Computed values

Calculations on Y<sub>4</sub>Co<sub>3</sub>Al<sub>16</sub> (P4/mmm) with r2SCAN yield an unscreened intraband plasma energy of 2.66 eV, a lowest principal unscreened plasma frequency of 1.42 eV, a lowest plasmon energy of 15.56 eV, a solar absorptivity of the opaque material of 44 %, a VLT (10 nm film) of 19 % and a width of the hyperbolic region of 0.00 eV.
Calculations on La5Y3Se8 (R-3m) with r2SCAN+rVV10 yield an unscreened intraband plasma energy of 5.15 eV, a lowest plasmon energy of 11.58 eV, a plasmonic figure of merit −ε′/ε″ at 633 nm of 0.88, a solar absorptivity of the opaque material of 39 %, a VLT (10 nm film) of 71 % and a width of the hyperbolic region of 0.00 eV.
With r2SCAN+rVV10, we obtain for La6AsP2S3 (C2/m) an unscreened intraband plasma energy of 4.09 eV, a lowest principal unscreened plasma frequency of 3.96 eV, a lowest plasmon energy of 1.55 eV, a width of the transparency window above the plasmon of 0.50 eV, a solar absorptivity of the opaque material of 56 % and a VLT (10 nm film) of 71 %.
With r2SCAN, we obtain for SrPt<sub>4</sub>Ga<sub>2</sub>Al (R-3m) an unscreened intraband plasma energy of 5.35 eV, a lowest principal unscreened plasma frequency of 3.55 eV, a lowest plasmon energy of 12.93 eV, a plasmonic figure of merit −ε′/ε″ at 633 nm of 0.29, a solar absorptivity of the opaque material of 35 % and a VLT (10 nm film) of 28 %.
Calculations on Ni4Cu2Zn3 (C2/m) with r2SCAN yield an unscreened intraband plasma energy of 5.16 eV, a lowest principal unscreened plasma frequency of 4.85 eV, a lowest plasmon energy of 11.42 eV, a plasmonic figure of merit −ε′/ε″ at 633 nm of 0.44, a solar absorptivity of the opaque material of 35 % and a VLT (10 nm film) of 30 %.
Calculations on Ba2TaAs3 (Cmcm) with r2SCAN+rVV10 yield an unscreened intraband plasma energy of 2.03 eV, a lowest principal unscreened plasma frequency of 1.09 eV, a lowest plasmon energy of 11.47 eV, a solar absorptivity of the opaque material of 64 %, a VLT (10 nm film) of 40 % and a width of the hyperbolic region of 0.47 eV.
Calculations on YBi<sub>5</sub> (Cmmm) with r2SCAN+rVV10 yield an unscreened intraband plasma energy of 6.09 eV, a lowest principal unscreened plasma frequency of 4.22 eV, a lowest plasmon energy of 14.09 eV, a plasmonic figure of merit −ε′/ε″ at 633 nm of 0.72, a solar absorptivity of the opaque material of 27 % and a VLT (10 nm film) of 18 %.
With r2SCAN+rVV10, we obtain for Th4GeAsS2 (P2/m) an unscreened intraband plasma energy of 4.13 eV, a lowest principal unscreened plasma frequency of 4.01 eV, a lowest plasmon energy of 13.68 eV, a solar absorptivity of the opaque material of 46 %, a VLT (10 nm film) of 51 % and a width of the hyperbolic region of 0.00 eV.